DFT results

formula; case; theory; remark; result
gaseous SiCl3(NiPr2); name: trichloro(diisopropylamino)silane; PBE0-D3(BJ)//ωB97X-D3(BJ); not checked against measurements; "vertical IE 8.50 eV; adiabatic ionization potential 8.05 eV; EA_ad 0.23 eV; VDE of the anion 2.36 eV"
gaseous AlCl2(NEt2); name: dichloro(diethylamido)aluminium; r²SCAN-D4//ωB97X-D3(BJ); this method's mean absolute error is over its lab check's limit; vertical IE 8.38 eV
gaseous Co(EtCp); name: (ethylcyclopentadienyl)cobalt; B2GP-PLYP-D3(BJ)//ωB97X-D3(BJ); -; vertical IE 6.85 eV
gaseous pyrrolidine; -; r²SCAN-D4//ωB97X-D3(BJ); this method's mean absolute error is over its lab check's limit; vertical IE 8.69 eV
gaseous WO2Me; name: methyldioxotungsten; B2GP-PLYP-D3(BJ)//ωB97X-D3(BJ); not checked against measurements; "vertical IE 8.88 eV; adiabatic ionization potential 8.39 eV; electron affinity at the fixed neutral geometry 1.63 eV; EA_ad 1.86 eV; VDE of the anion 2.12 eV"
gaseous Mg(OMe)2; name: dimethoxomagnesium; ωB97M-V//ωB97X-D3(BJ); not checked against measurements; "vertical IE 9.53 eV; adiabatic ionization potential 9.19 eV; EA_ad 0.23 eV; VDE of the anion 1.04 eV"
gaseous SnH3(SMe); name: trihydrido(methanethiolato)tin; B2GP-PLYP-D3(BJ)//ωB97X-D3(BJ); not checked against measurements; "vertical IE 8.85 eV; adiabatic ionization potential 8.51 eV; EA_ad 0.14 eV; VDE of the anion 1.51 eV"
gaseous GaCl(OH)2; name: chlorodihydroxogallium; CCSD(T)//ωB97X-D3(BJ); not checked against measurements; "vertical IE 12.08 eV; adiabatic ionization potential 11.16 eV; EA_ad 1.02 eV; VDE of the anion 2.51 eV"
gaseous ZrF4(OH2); name: aquatetrafluorozirconium; PBE0-D3(BJ)//ωB97X-D3(BJ); not checked against measurements; "vertical IE 13.19 eV; electron affinity at the fixed neutral geometry 0.20 eV; EA (adiabatic, anion made up of loosely associated fragments) 0.37 eV; VDE (fragmented anion, loosely held together) 2.40 eV"
gaseous Ag(N2); name: (dinitrogen)silver; ωB97M-V//ωB97X-D3(BJ); not checked against measurements; "vertical IE 7.15 eV; adiabatic ionization potential 6.70 eV; electron affinity at the fixed neutral geometry 1.06 eV; EA_ad 1.12 eV; VDE of the anion 1.12 eV"
gaseous ZnCl(O2CH); name: chloro(formato)zinc; PBE0-D3(BJ)//ωB97X-D3(BJ); not checked against measurements; "vertical IE 10.92 eV; adiabatic ionization energy (AIE) including structural rearrangement of the cation 10.65 eV; EA_ad 1.01 eV; VDE of the anion 2.27 eV"
gaseous Sn(OtBu)2; name: bis(tert-butoxo)tin; B2GP-PLYP-D3(BJ)//ωB97X-D3(BJ); not checked against measurements; "vertical IE 8.88 eV; adiabatic ionization potential 8.52 eV; electron affinity at the fixed neutral geometry 0.31 eV; EA_ad 0.61 eV; VDE of the anion 0.89 eV"
gaseous InMe2(acac); name: (acetylacetonato)dimethylindium; B2GP-PLYP-D3(BJ)//ωB97X-D3(BJ); not checked against measurements; "vertical IE 8.42 eV; adiabatic ionization potential 7.93 eV; EA_ad 0.12 eV; VDE of the anion 0.50 eV"
gaseous La(OH)2; name: dihydroxolanthanum; B2GP-PLYP-D3(BJ)//ωB97X-D3(BJ); not checked against measurements; "vertical IE 5.12 eV; adiabatic ionization potential 5.00 eV; electron affinity at the fixed neutral geometry 0.58 eV; EA_ad 0.58 eV; VDE of the anion 0.63 eV"
gaseous Ru(PF3)2; name: bis(trifluorophosphine)ruthenium; ωB97M-V//ωB97X-D3(BJ); "not checked against measurements; a ground state's spin is unsure"; "vertical IE 7.70 eV; adiabatic ionization potential 7.13 eV; electron affinity at the fixed neutral geometry 1.37 eV; EA_ad 1.90 eV"
gaseous OsO4; name: osmium tetroxide; r²SCAN-D4//ωB97X-D3(BJ); -; vertical IE 12.55 eV
gaseous Mo(C4H6)(CO)2; name: (butadiene)dicarbonylmolybdenum; PBE0-D3(BJ)//ωB97X-D3(BJ); not checked against measurements; "vertical IE 7.33 eV; electron affinity at the fixed neutral geometry 1.16 eV; EA_ad 1.42 eV; VDE of the anion 1.82 eV"
gaseous Se(CF3)Cl; name: chloro(trifluoromethyl)selenium; r²SCAN-D4//ωB97X-D3(BJ); not checked against measurements; "vertical IE 9.64 eV; adiabatic ionization potential 9.42 eV; electron affinity at the fixed neutral geometry 0.75 eV; EA_ad 2.21 eV; VDE of the anion 3.47 eV"
gaseous SiFClI2; name: chlorofluorodiiodosilane; r²SCAN-D4//ωB97X-D3(BJ); this method's mean absolute error is over its lab check's limit; vertical IE 9.46 eV
gaseous nPrCHO; name: butanal; ωB97M-V//ωB97X-D3(BJ); -; "vertical IE 9.91 eV; adiabatic ionization potential 9.70 eV"
gaseous WOI2; name: diiodooxotungsten; ωB97M-V//ωB97X-D3(BJ); "not checked against measurements; unsure, as CCSD(T) disagrees"; vertical IE 8.50 eV
gaseous GeH2(NH3); name: amminedihydridogermanium; r²SCAN-D4//ωB97X-D3(BJ); not checked against measurements; "vertical IE 7.83 eV; adiabatic ionization potential 7.26 eV; EA (adiabatic, anion made up of loosely associated fragments) 0.51 eV; VDE (fragmented anion, loosely held together) 1.50 eV"
gaseous MoCpBr2; name: dibromo(cyclopentadienyl)molybdenum; PBE0-D3(BJ)//ωB97X-D3(BJ); not checked against measurements; "vertical IE 7.42 eV; adiabatic ionization potential 7.17 eV; electron affinity at the fixed neutral geometry 1.53 eV; EA_ad 1.74 eV; VDE of the anion 1.88 eV"
gaseous MoEtCl; name: chloro(ethyl)molybdenum; PBE0-D3(BJ)//ωB97X-D3(BJ); not checked against measurements; "vertical IE 7.86 eV; adiabatic ionization potential 7.64 eV; electron affinity at the fixed neutral geometry 0.47 eV; electron affinity (adiabatic, anion rearranged) 1.05 eV; VDE of the anion after isomerisation 2.40 eV"